Calculated properties

Formula; System; Method; Remark; Result
aluminum adatom on the aluminum-terminated (101) face of D0_22-type Al3V; ideal cut, lowest-energy termination; DFT-PBEsol; "the same calculation in r2SCAN missed its lab check on pure metals' adatoms; this ideal face wouldn't be stable in equilibrium"; "E_m∥, migration barrier in the [010] direction 0.91 eV; migration energy barrier transverse to [010] 1.21 eV"
fluorite-type nickel disilicide; diffusion of the B_{Si}-V_{Si} complex, path: the lowest for long-range travel; DFT-PBEsol; not checked against measurements; "E_m 1.33 eV; volume of migration, defined as +∂E_m/∂p -0.8 Å^3; lowest slope of migration energy vs. tensile biaxial strain in the (001) plane among hop orientations 3 meV/%; highest slope of migration energy vs. tensile biaxial strain in the (001) plane among hop orientations 7 meV/%; lower limit over orientations of the slope of hopping barrier versus tensile strain, uniaxial loading along [100] 0 meV/%; max. dE_m/dε over orientations (uniaxial stress ∥ [100], tensile ε > 0) 2 meV/%"